## gaseous ScH(NMe2)2⁻, doublet, anion of: bis(dimethylamido)hydridoscandium
ωB97X-D3(BJ) results
scandium–hydrogen distance (centre to ligand): 1.919 Å
scandium–nitrogen distance (centre to ligand): 2.035 Å
min ∠H-Sc-N: 112 degrees
largest H–Sc–N bond angle: 113 degrees
bond angle ∠(N–Sc–N): 109 degrees